{"formula": "V_In with added H near the a-HfO2/a-In2O3 interface", "case": "0.8 Å deep in a-In2O3, measured from interface 1", "xc": "DFT (r2SCAN)", "remark": "one site in one model; the glass itself may hold the carrier; involves a charge at which the stack's own anions bond to each other; the same calculation in HSE06 missed its lab check", "+2/-1 CTL referenced to the VBM of amorphous In2O3 [eV]": 0.45, "+2/-2 CTL referenced to the VBM of amorphous In2O3 [eV]": 0.47}